Simulation summary

V_O–H complex with a single H in low-density a-InGaZnO4 (density 4.75 g/cm³), net charge -1, bond lengths: H-Zn 1.62 Å, H-In 1.93/2.22 Å, closest H-O contact: 2.50 Å by r2SCAN meta-GGA (remark: a learned potential made the glass; this method's wavenumbers just missed their lab check) -> harmonic ν_max of H 1598 cm^-1, Bader charge on H -0.48 e